Simulation summary

Task: estimate the LDA result for Ni4ZnGaN2 (nickel zinc gallium nitride) (space group #187).
Answer: density of electronic states g(E) within roughly 0.2 eV on either side of the Fermi level 0.769 states/eV per atom

Q: What does PET-OMat-S (machine-learned potential) give for the Rh-Co-Ni compound Rh4Co5Ni (space group #187)?
A: The bulk modulus K is 200 GPa.